Calculated properties

| Formula | Space group | System | Functional | Remark | Result |
|---|---|---|---|---|---|
| Ag2ZnSiO4 | Pc | - | r²SCANh | - | magnetic moment 0.00 μB per atom |
| Y<sub>2</sub>Ni<sub>3</sub>Ir(20-25) surface | R-3m | spin polarization neglected | GGA-PBEsol | - | work function 3.52 eV |
| Ca<sub>2</sub>HfO<sub>4</sub> | Pbam | - | r²SCAN | - | electronic permittivity 3.74; lowest optical vibration at Γ 77 cm⁻¹; highest vibration at Γ, with the longitudinal shift 665 cm⁻¹; lowest polar vibration 90 cm⁻¹; static birefringence 1.28 |
| Sc3Ru2Au | P4/mmm | - | r²SCAN | - | formation energy -0.75 eV per atom |
| Ca<sub>3</sub>Ru<sub>2</sub>O<sub>7</sub> | Cmc2<sub>1</sub> | - | r²SCAN | - | contrast of the reflectance between polarisations at 633 nm 6 points; mean ε2 of the transitions between bands from 800 to 2500 nm 7.3; mean absorption of a small sphere in water from 700 to 1350 nm 14.12 μm² per μm³; mean absorption of a small sphere in water from 400 to 700 nm 6.0 μm² per μm³ |
| M-fergusonite LuNbO<sub>4</sub> | - | - | HSE | - | lattice thermal conductivity along a at 300 K by the Boltzmann equation in HSE06 4.94 W/(m K); lattice thermal conductivity along b at 300 K by the Boltzmann equation in HSE06 3.65 W/(m K); lattice thermal conductivity along c at 300 K by the Boltzmann equation in HSE06 4.94 W/(m K); free path beyond which half of the heat is carried at 300 K by the Boltzmann equation in HSE06 17.9 nm; mean lattice thermal conductivity with one isotope of each element at 300 K by the Boltzmann equation in HSE06 4.53 W/(m K); share of the heat-carrying phonons' scattering that is by four-phonon collisions at 300 K by the Boltzmann equation in HSE06 7.7 % |
| Lu2Hf2O7 | C2/m | (111) surface | r²SCAN | - | ionization energy 6.35 eV |
| FeAl<sub>6</sub> | Cmcm | - | r²SCAN | - | plasma energy in r2SCAN 3.25 eV; resistivity at 300 K of a square wire 8 nm wide in r2SCAN 43.8 μΩ cm; phonon-limited resistivity at 77 K by Ziman's formula in r2SCAN 4.51 μΩ cm; Drude lifetime of the electrons at 300 K in r2SCAN 11.3 fs; rise of the phonon-limited resistivity with temperature at 300 K in r2SCAN 0.397 % per K; ratio of the highest to the lowest resistivity by direction in r2SCAN 4.42 |
| Dy<sub>2</sub>Pd<sub>2</sub>Ga | C2/c | - | r²SCAN | - | shear modulus 29 GPa; Young's modulus 79 GPa |
| BaPtIn3 | I4mm | - | the Boltzmann equation for a metal (on r²SCAN's electron-phonon coupling, with PBEsol's spin-orbit correction) | - | mean free path of electrons at 300 K 7.6 nm; phonon-limited resistivity at 300 K 24.43 μΩ cm; resistivity at 300 K of a square wire 8 nm wide in r2SCAN, with any correction for spin-orbit coupling 37.9 μΩ cm; Drude lifetime of the electrons at 300 K in r2SCAN, with any correction for spin-orbit coupling 9.3 fs; ratio of the highest to the lowest resistivity by direction in r2SCAN, with any correction for spin-orbit coupling 1.53; phonon-limited resistivity at 300 K along the best direction in r2SCAN, with any correction for spin-orbit coupling 21.62 μΩ cm |
| MgGa<sub>2</sub>SiAs<sub>4</sub>(102) surface | I-42m | - | r²SCAN | - | ionization energy 5.32 eV |
| BaIrIn4 | Pmma | (012) surface | r²SCAN | - | work function 3.62 eV |
| AsTe | Fm-3m | - | G0W0@r²SCAN | - | lifetime of electrons at 2 eV by G0W0 7.4 fs; inelastic mean free path of electrons at 2 eV by G0W0 12.1 nm; inelastic mean free path of electrons at 5 eV by G0W0 2.5 nm; lifetime of holes at 2 eV by G0W0 9.5 fs; inelastic mean free path of holes at 2 eV by G0W0 12.6 nm |
| Sr3Ta2O8 | R-3m | (10-11) surface | r²SCAN | perhaps lowered by a distortion | surface energy 0.65 J/m² |
| SrAg<sub>3</sub>F<sub>6</sub> | Cmmm | - | r²SCAN | - | volume 16.9 Å³ per atom |
| Mn4FeGe3 | P-31m | - | r²SCAN | - | computed band gap 0.00 eV |
| Mg2Pd3Sb | P-3m1 | (01-12) surface | r²SCAN | - | work function 4.25 eV |
| AgCuHgSnTe<sub>4</sub>(102) surface | I-4 | - | r²SCAN | - | surface energy 0.31 J/m² |
| Ca<sub>2</sub>ZrF<sub>8</sub> | P-42<sub>1</sub>c | - | r²SCAN | - | magnetic moment 0.00 μB per atom |
| Sr<sub>3</sub>Ga<sub>3</sub>TaSi<sub>2</sub>O<sub>14</sub> | P321 | temperature: 300, mass of: Ga, mass: 27.0 | Boltzmann equation in r²SCAN, with Ga's mass set to 27 | - | share of the lattice thermal conductivity that is tunnelling between modes at 300 K by the Boltzmann equation in r2SCAN, with one element's mass changed 28.27 %; share of the heat-carrying phonons' scattering that is by four-phonon collisions at 300 K by the Boltzmann equation in r2SCAN, with one element's mass changed 12.8 %; free path beyond which half of the heat is carried at 300 K by the Boltzmann equation in r2SCAN, with one element's mass changed 8.6 nm; lattice thermal conductivity along a at 300 K by the Boltzmann equation in r2SCAN, with one element's mass changed 1.61 W/(m K); lattice thermal conductivity along b at 300 K by the Boltzmann equation in r2SCAN, with one element's mass changed 1.61 W/(m K); lattice thermal conductivity along c at 300 K by the Boltzmann equation in r2SCAN, with one element's mass changed 2.34 W/(m K) |
| V<sub>4</sub>CrOs | P3m1 | - | r²SCAN | - | shear modulus 92 GPa; Young's modulus 241 GPa |
| NbFe<sub>6</sub>Ge<sub>6</sub> | P6/mmm | - | r²SCAN+DMFT at 600 K with a fixed double counting | - | resistivity's change with a tenth of the assumed scattering rate 9 %; paramagnet's power factor at 600 K by DMFT 0.1 μW/(cm K²); paramagnet's electronic thermal conductivity at 600 K by DMFT 10.6 W/(m K) |
| CsDyS<sub>2</sub> | P6<sub>3</sub>/mmc | - | r²SCAN | - | volume 29.0 Å³ per atom |
| Hf<sub>3</sub>InC<sub>2</sub> MAX phase | - | - | r²SCAN | - | magnetic moment 0.00 μB per atom |